[r²SCAN+rVV10] Sn₃SbAs₂ [P3̄m1, No. 164]: compression modulus = 69 GPa
[PBEsol] Hf₄Ta₅C₆ [Cm, No. 8]: compression modulus = 242 GPa
[r²SCAN+D4] HfI₂ [P6₃/mmc, No. 194]: compression modulus = 28 GPa
[r2SCAN] Sc₃BeB₃S [P3m1, No. 156]: compression modulus = 144 GPa
[r2SCAN] WMo3Re4 [Pm]: compression modulus = 332 GPa
[r²SCAN+rVV10] Ta5BiO [P4/mmm]: compression modulus = 172 GPa
[r²SCAN+rVV10] PtSnS₄ [P2/c, No. 13]: compression modulus = 39 GPa
[r2SCAN] CoIr2Sn3 [Amm2]: compression modulus = 146 GPa
[r2SCAN] BaRe₂O₈ [P31m, No. 157]: compression modulus = 37 GPa
[r2SCAN] BaIr2P2 [P3221]: compression modulus = 136 GPa
[r2SCAN] Zn₂AsI [Pna2₁, No. 33]: compression modulus = 39 GPa
[r²SCAN+rVV10] CaMg₂Bi₆ [R3̄m, No. 166], no spin: compression modulus = 43 GPa
[r2SCAN] CaHfGe₂S₆ [R3, No. 146]: compression modulus = 25 GPa
[PBEsol] ZrMoGe [I4/mmm, No. 139]: compression modulus = 171 GPa
[r2SCAN] HfTaB₂ [Amm2, No. 38]: compression modulus = 245 GPa
[r²SCAN+rVV10] Sn4S5 [I4/m]: compression modulus = 54 GPa
[r2SCAN] Sc2TiB4N [R-3m]: compression modulus = 220 GPa
[PBEsol] ZrNb₃N₃ [Pm3̄m, No. 221]: compression modulus = 289 GPa
[r2SCAN] NbMnCo₂ [Fm3̄m, No. 225]: compression modulus = 189 GPa
[r2SCAN] NdCrB₄ [Pbam, No. 55]: compression modulus = 192 GPa
[r2SCAN] ZnZr₂WO₈ [P1̄, No. 2]: compression modulus = 181 GPa
[r2SCAN] L12 Ni₃Pd: compression modulus = 190 GPa
[r2SCAN] SrCa₃Cd₂ [P6/mmm, No. 191]: compression modulus = 22 GPa
[r²SCAN+U] K5CuO2(O2) [Cc]: compression modulus = 33 GPa
[r2SCAN] Ca₂Y [P3̄m1, No. 164]: compression modulus = 23 GPa
[r²SCAN+rVV10] Sr₃As₄ [Fdd2, No. 43]: compression modulus = 43 GPa
[r²SCAN+U] Cr₁₆O₂₃ [C2, No. 5]: compression modulus = 215 GPa
[r2SCAN] PbCuOSe [P4/nmm]: compression modulus = 30 GPa
[LDA] Na₂BaGaAlO₂N₂ [P2/m, No. 10]: compression modulus = 101 GPa
[PBEsol] PtIr2O6 [P42/mnm]: compression modulus = 281 GPa
[r2SCAN] ScGaS3 [P61]: compression modulus = 28 GPa
[r2SCAN] AlZrV₂O₆ [R3, No. 146]: compression modulus = 208 GPa